{"formula": "6H-silicon carbide", "sg": "P63mc, hexagonal", "case": "input structure: variant 1 in space group P63mc", "xc": "PET-MAD-S 1.6 (machine-learned potential)", "relative energy E_rel (reference: P3m1 structure) [meV atom⁻¹]": -1.37}
{"formula": "HgPb2TeO6", "sg": "Fm-3m, cubic", "xc": "HSE06", "calculated band gap [eV]": 1.34}
{"formula": "TaSi5C3Ge3", "sg": "P3m1, trigonal", "xc": "PBE", "electronic DOS in a window of about ±0.4 eV centered on the Fermi energy [states/eV per atom]": 0.267}
{"formula": "YAlO3 (yttrium orthoaluminate)", "sg": "R-3c, rhombohedral", "case": "+0.5% strain applied along the [0001] axis", "xc": "HSE06@PBE", "calculated min. direct gap [eV]": 7.091}
{"formula": "antiperovskite Fe3GaC", "case": "ferromagnetic configuration", "xc": "r²SCAN", "electronic DOS in a window of about ±0.4 eV centered on the Fermi energy [states/eV per atom]": 0.717, "spin polarization around the Fermi energy [%]": -30.01, "largest single-site spin moment (m_max) [μB]": 1.951}
{"formula": "Mo4S3Se2Te3", "sg": "Pm, monoclinic", "case": "+3% equibiaxial strain in (001)", "xc": "PBE+D3(BJ)", "average volume per atom [A^3/atom]": 21.4}
{"formula": "SnSi2Ge3", "sg": "Imm2", "case": "-1% uniaxial strain along [001]", "xc": "PBEsol", "average volume per atom [A^3/atom]": 23.4}
{"formula": "MoGeSi", "sg": "I4mm, tetragonal", "case": "+4.5% [110] uniaxial strain, lateral dimensions fixed", "xc": "PBE", "energy relative to the unstrained structure [meV atom⁻¹]": 31.49, "axial stress under uniaxial loading (tensile positive) [GPa]": 14.76}
{"formula": "AuCuSn2", "sg": "P-3m1", "case": "-1.6% biaxial strain in the (0001) plane", "xc": "LDA", "average volume per atom [A^3/atom]": 19.3}
{"formula": "Cd4AsPCl2", "sg": "P1, triclinic", "xc": "rev-vdW-DF2", "average volume per atom [A^3/atom]": 29.0}
{"formula": "Sn2Se3Te", "case": "2D sheet", "xc": "PBE+D3(BJ)", "electronic DOS in a window of about ±0.2 eV centered on the Fermi energy [states/eV per atom]": 0.217}
{"formula": "columbite titania", "case": "-0.5% strain applied along the [001] axis", "xc": "GFN1-xTB (tight binding)", "energy relative to the unstrained structure [meV atom⁻¹]": 0.154, "axial stress under uniaxial loading (tensile positive) [GPa]": -1.085}
{"formula": "Mo4SSe7", "sg": "Pm", "case": "-3% biaxial strain in the (001) plane", "xc": "GFN1-xTB (tight binding)", "remark": "doubtful: it relaxed to a cell whose proportions differ from the given one's by over 8%", "average volume per atom [A^3/atom]": 18.9}
{"formula": "Ti4Nb2CN", "sg": "P-3m1, trigonal", "xc": "PBE", "calculated band gap [eV]": 0.00}
{"formula": "anhydrous sodium sulfate-V", "xc": "PBE", "⟨ε∞⟩": 2.258, "zero-frequency electronic refractive index (directional average)": 1.503, "experiment": "refractive index = 1.485 (at 589 nm)"}
{"formula": "SiGeO4", "sg": "P21", "xc": "SevenNet-l3i5+D3(BJ) (machine-learned potential)", "average volume per atom [A^3/atom]": 15.2}
{"formula": "Ru2Co2PdNi3", "sg": "Pmm2", "xc": "PET-OMat-S (machine-learned potential)", "ΔHf [eV per atom]": 0.19}
{"formula": "La2YLuO6", "sg": "P3m1, trigonal", "case": "-2.25% equibiaxial strain in (0001)", "xc": "PBE", "calculated min. direct gap [eV]": 4.273}
{"formula": "V5B2Si", "sg": "I4/mcm", "case": "+2% biaxial strain in the (001) plane, other dimensions held", "xc": "PBEsol", "electronic DOS in a window of about ±0.4 eV centered on the Fermi energy [states/eV per atom]": 0.510, "energy relative to the unstrained structure [meV atom⁻¹]": 15.54, "average in-plane stress (tensile positive) [GPa]": 11.01}
{"formula": "Ga2SiTe", "sg": "P3m1, trigonal", "case": "-1% equibiaxial strain in (0001)", "xc": "PET-OMat-S+D3(BJ) (machine-learned potential)", "average volume per atom [A^3/atom]": 25.1}
{"formula": "Ga2CO", "sg": "R3m", "xc": "SevenNet-l3i5 (machine-learned potential)", "elastic tensor component C44 [GPa]": 53.00}
{"formula": "GaAlN2", "sg": "Cm, monoclinic", "case": "-3.6% equibiaxial strain in (100)", "xc": "GLLB-SC", "calculated band gap [eV]": 4.63}
{"formula": "cubic lanthanum aluminum oxide", "sg": "Pm-3m, cubic", "case": "-1.6% strain applied along the [111] axis", "xc": "SCAN", "energy relative to the unstrained structure [meV atom⁻¹]": 3.459, "axial stress under uniaxial loading (tensile positive) [GPa]": -6.625}
{"formula": "Sn5Sb", "sg": "Cm", "xc": "PET-OMAD-S (machine-learned potential)", "bulk modulus K [GPa]": 53}
{"formula": "CoMnCSe", "sg": "Pmn21, orthorhombic", "xc": "r²SCAN", "remark": "doubtful: it includes the strain energy of another functional's geometry", "ΔHf [eV per atom]": 0.11}
{"formula": "α-bismuth monoiodide", "sg": "C2/m, monoclinic", "xc": "r²SCAN+D3(BJ)", "shortest bond length from Bi to its first coordination sphere [Å]": 3.028, "longest Bi bond length in the first coordination shell [Å]": 3.126}
{"formula": "HgSnCO", "sg": "R3m", "case": "+1.8% shear strain between [1-100] and [0001]", "xc": "MACE-MPA-0 (machine-learned potential)", "energy relative to the unstrained structure [meV atom⁻¹]": 0.541, "shearing stress (τ) [GPa]": 0.566}
{"formula": "Sr2HfRuO6", "sg": "P4/mmm, tetragonal", "xc": "SevenNet-l3i5 (machine-learned potential)", "average volume per atom [A^3/atom]": 13.4}
{"formula": "Cs2PtBr3F3", "sg": "Fmm2", "xc": "PBEsol", "remark": "without LO-TO splitting", "maximum zone-center phonon frequency (no LO-TO splitting) [cm^-1]": 540}
{"formula": "Cu2FeSnS4 (copper iron tin sulfide)", "sg": "Fmm2, orthorhombic", "case": "+4.5% equibiaxial strain in (100)", "xc": "LDA", "largest single-site spin moment (m_max) [μB]": 2.770, "energy relative to the unstrained structure [meV atom⁻¹]": 27.57, "average in-plane stress (tensile positive) [GPa]": 5.118}
{"formula": "KMoIn2F6", "sg": "Fm-3m", "xc": "PBEsol", "remark": "doubtful: it includes the strain energy of another functional's geometry", "ΔHf [eV per atom]": -2.17}
{"formula": "Ru3Ir2Co", "sg": "C2/m, monoclinic", "case": "+0.5% equibiaxial strain in (100)", "xc": "LDA", "electronic DOS in a window of about ±0.2 eV centered on the Fermi energy [states/eV per atom]": 1.063, "largest single-site spin moment (m_max) [μB]": 0.001}